Simulation summary

Cl atom transfer from adsorbed Al(CH3)3Cl to the Al-terminated θ-CuAl2(001) surface, leaving Al(CH3)3* was studied in optB88-vdW//rev-vdW-DF2 (remark: the same calculation in rev-vdW-DF2 missed its lab check; no saddle, as the path falls straight to the products), where its energy of the proposed path's top above the adsorbed reactant equals 0.28 eV.

the reaction Ta(N(CH3)2)5* → Ta(N(CH3)2)4* + N(CH3)2* on N-terminated ε-TaN(10-11) was studied in rev-vdW-DF2 (remark: this method missed its lab check; no saddle, as the path falls straight to the products), where its energy of the proposed path's top above the adsorbed reactant equals 0.03 eV and its energy of the proposed path's top relative to the gas-phase reactant equals -2.62 eV.

Within r²SCAN+rVV10//rev-vdW-DF2, the reaction Al(CH3)ClI* → Al(CH3)I* + Cl* on Al-terminated Al3Ta(110) (remark: the same calculation in rev-vdW-DF2 missed its lab check; no saddle was found on the path; the top lies below the separated reactants or products) is found to have an energy of the proposed path's top above the adsorbed reactant of 0.40 eV and an energy of the proposed path's top relative to the gas-phase reactant of -1.83 eV.

the reaction TaCp(CO)3* → Ta(CO)3* + (Cp)* on Si-terminated TaSi2(10-12) was studied in r²SCAN+rVV10//rev-vdW-DF2 (remark: the same calculation in rev-vdW-DF2 missed its lab check; the surface itself rearranges; the barrier may be far too high, as the path may not begin at the reactant's lowest pose; no saddle was found on the path), where its energy of the proposed path's top above the adsorbed reactant equals 1.78 eV.

Within optB88-vdW//rev-vdW-DF2, the Cl-transfer step from adsorbed MoOCl2 to the Mo(321) surface, MoOCl2* → MoOCl* + Cl* (remark: the same calculation in rev-vdW-DF2 missed its lab check; no saddle, as the path falls straight to the products; the top lies below the separated reactants or products) is found to have an energy of the proposed path's top above the adsorbed reactant of -0.07 eV.

Within RPBE//rev-vdW-DF2, the reaction Ni(acac)2* → Ni(acac)* + acac* on Al/Ni-terminated NiAl(110) (acac: acetylacetonate) (remark: no saddle was found on the path) is found to have an energy of the proposed path's top above the adsorbed reactant of 0.38 eV and an energy of the proposed path's top relative to the gas-phase reactant of 0.45 eV.

the reaction Ti(cyclo[CCHCHCHCHCH])* → Ti* + cyclo[CCHCHCHCHCH]* on Al-terminated γ-TiAl(110) was studied in RPBE//rev-vdW-DF2 (remark: may include the slab's own magnetism; no saddle was found on the path; the top lies below the separated reactants or products), where its energy of the proposed path's top above the adsorbed reactant equals 1.20 eV.

Within r²SCAN+rVV10//rev-vdW-DF2, the reaction MoOBr3* → MoOBr2* + Br* on Si-terminated hexagonal MoSi2(10-11) (remark: the same calculation in rev-vdW-DF2 missed its lab check; the surface itself rearranges; no saddle, as the path falls straight to the products; the top lies below the separated reactants or products) is found to have an energy of the proposed path's top above the adsorbed reactant of -0.08 eV.